DFT results

When the gas-phase dissociation TaOF3 → TaOF2 + F is calculated with PBE0-D3(BJ)//ωB97X-D3(BJ) (remark: not checked against measurements), the bond dissociation energy (BDE) at 0 K is 6.42 eV.

When the gas-phase dissociation SeH(NEtMe) → Se(NEtMe) + H is calculated with PBE0-D3(BJ)//ωB97X-D3(BJ) (remark: not checked against measurements), the bond dissociation energy (BDE) at 0 K is 2.61 eV.

When the gas-phase dissociation IrMe → Ir + CH3 is calculated with PBE0-D3(BJ)//ωB97X-D3(BJ) (remark: not checked against measurements), the bond dissociation energy (BDE) at 0 K is 2.76 eV.

We ran ωB97M-V//ωB97X-D3(BJ) on the gas-phase dissociation SiOClBr → SiOBr + Cl (remark: not checked against measurements) and found that its bond dissociation energy (BDE) at 0 K is 4.27 eV.

When the gas-phase dissociation BEtCl → BCl + C2H5 is calculated with CCSD(T)//ωB97X-D3(BJ) (remark: not checked against measurements), the bond dissociation energy (BDE) at 0 K is 2.48 eV.

We ran PBE0-D3(BJ)//ωB97X-D3(BJ) on the gas-phase dissociation InH2Me → InH2 + CH3 (remark: not checked against measurements) and found that its bond dissociation energy (BDE) at 0 K is 2.63 eV.

When the dissociation of gaseous IrCl(NH2) into IrCl and NH2 is calculated with r2SCAN-D4//ωB97X-D3(BJ) (remark: not checked against measurements; a ground state's spin is unsure), the bond dissociation energy (BDE) at 0 K is 3.58 eV.

When the gas-phase dissociation FeCpCl(CO) → FeCl(CO) + Cp is calculated with PBE0-D3(BJ)//ωB97X-D3(BJ) (remark: not checked against measurements; a ground state's spin is unsure), the bond dissociation energy (BDE) at 0 K is 2.37 eV.

When the dissociation of gaseous InCl2(NH2) into InCl2 and NH2 is calculated with CCSD(T)//ωB97X-D3(BJ) (remark: not checked against measurements), the bond dissociation energy (BDE) at 0 K is 2.98 eV.

We ran PBE0-D3(BJ)//ωB97X-D3(BJ) on the gas-phase dissociation Zn(CH2tBu)Cl → ZnCl + CH2tBu (remark: not checked against measurements) and found that its bond dissociation energy (BDE) at 0 K is 2.97 eV.

When the gas-phase dissociation Hf(NMe2)(OEt) → Hf(OEt) + NMe2 is calculated with ωB97M-V//ωB97X-D3(BJ) (remark: not checked against measurements), the bond dissociation energy (BDE) at 0 K is 3.82 eV.

When the gas-phase dissociation ZrCpBr → ZrBr + Cp is calculated with CCSD(T)//ωB97X-D3(BJ) (remark: not checked against measurements; a ground state's spin is unsure), the bond dissociation energy (BDE) at 0 K is 5.24 eV.

When the dissociation of gaseous IrH(CO)2 into IrH(CO) and CO is calculated with PBE0-D3(BJ)//ωB97X-D3(BJ) (remark: not checked against measurements), the bond dissociation energy (BDE) at 0 K is 2.25 eV.

We ran PBE0-D3(BJ)//ωB97X-D3(BJ) on the gas-phase dissociation PH(tBu) → PH + tBu (remark: not checked against measurements) and found that its bond dissociation energy (BDE) at 0 K is 2.48 eV.

When the gas-phase dissociation Ti(NEtMe) → Ti + NEtMe is calculated with B2GP-PLYP-D3(BJ)//ωB97X-D3(BJ) (remark: not checked against measurements; a ground state's spin is unsure), the bond dissociation energy (BDE) at 0 K is 2.72 eV.

We ran CCSD(T)//ωB97X-D3(BJ) on the separation of gas-phase Al(SH) into neutral Al and SH fragments (remark: not checked against measurements) and found that its bond dissociation energy (BDE) at 0 K is 3.89 eV.